First-principles data

Compound & Space group & System & Method & Remark & Change in the rigid work of separation per Al atom (from the pure crystal's) [eV] & Peak traction (in rigid separation) [GPa] & Relative change in the peak traction (from the pure crystal's) [%] \\
\hline
cubic CoSi$_2$ & Fm$\bar{3}$m & (111) cleavage through a layer of substitutional Al on Co sites, fluorite (C1) structure, 2.05 Al atoms/nm², i.e. 1 per 4 primitive cells of the cleavage plane, no net charge in the cell, fracture between atomic planes separated by 1.53 Å, both surfaces terminated by Si & r²SCAN & not checked against measurements & -0.68 & 29.7 & -3.5 \\